Computed values

crystal, method, remark, result
reaction Ti(CH3CH(CH3)O)2N* + H* → Ti(CH3CH(CH3)O)N* + CH3CH(CH3)OH* on N/Ti-terminated TiN(100), rev-vdW-DF2, "the saddle is only one stage's, and another may be higher; DFT didn't follow the whole path", Ti-O distance in the transition state (breaking bond) 3.66 Å; O-H distance in the transition state (forming bond) 0.99 Å; magnitude of the transition state's imaginary frequency (rigid slab) 39 cm-1; net Bader charge on the adsorbate in the transition state -0.61 e; zero-point correction to the forward barrier 0.14 eV
reaction Ti(CH3C(CH3)O)* → Ti* + CH3C(CH3)O* on Si-terminated C49-TiSi2(021) (axes a < c < b), rev-vdW-DF2, the saddle has no imaginary mode on a rigid slab, Ti-O distance in the transition state (breaking bond) 3.27 Å; net Bader charge on the adsorbate in the transition state -0.30 e; zero-point correction to the forward barrier -0.01 eV